Calculated properties

Ba6NO3F2 (space group #12); DFT (PBEsol); mean density of states in a window of roughly ±0.4 eV centred on E_F: 0.189 states/eV per atom
CrPd9Ag2 (space group #123), Ti_Cr center, 1 in 4; DFT (PBEsol) (remark: not the ground state); mean density of states in a window of roughly ±0.4 eV centred on E_F: 1.067 states/eV per atom; spin polarization P close to the Fermi level: 18.12 %; max. atomic spin moment m_s: 2.799 Bohr magnetons
α-titanium (space group #194), Zn_Ti center, 1 in 36; HISS; mean density of states in a window of roughly ±0.4 eV centred on E_F: 0.576 states/eV per atom
TaPd (space group P4/nmm); AM05; mean density of states in a window of roughly ±0.4 eV centred on E_F: 0.606 states/eV per atom
BaAu2GaAl (space group #67), Cd_Au center (4-fold site), 1 in 12; DFT (PBEsol); mean density of states in a window of roughly ±0.4 eV centred on E_F: 0.550 states/eV per atom
Sr7Ag3 (space group P63mc), Li substituting for Ag, 8.33% Li; r2SCAN+SOC; mean density of states in a window of roughly ±0.4 eV centred on E_F: 0.861 states/eV per atom
TiNbAlN (space group #187); HSE03; mean density of states in a window of roughly ±0.4 eV centred on E_F: 0.381 states/eV per atom
CoPtO4 (space group #109), Cu_Co center, 1 in 4; hybrid DFT (HSE06); mean density of states in a window of roughly ±0.4 eV centred on E_F: 0.087 states/eV per atom; spin polarization P close to the Fermi level: -94.17 %; net μ_spin per cell: 10 Bohr magnetons; max. atomic spin moment m_s: 3.113 Bohr magnetons
Ru2GeSn (space group P4/mmm), neutral Sn-on-Ge antisite, 32-atom cell; HISS; mean density of states in a window of roughly ±0.4 eV centred on E_F: 0.144 states/eV per atom
Hf5Ti2C3N4 (space group R3m), Zr substituting for Hf (site 5 of 5), 20% Zr; DFT (r2SCAN); mean density of states in a window of roughly ±0.4 eV centred on E_F: 0.268 states/eV per atom
Ti3WCu2 (space group #123), Pd_Cu center, 25% Pd; hybrid DFT (HSE06); mean density of states in a window of roughly ±0.4 eV centred on E_F: 0.773 states/eV per atom
Sr2MgGa3Sn4 (space group #21); DFT (PBEsol); mean density of states in a window of roughly ±0.4 eV centred on E_F: 0.381 states/eV per atom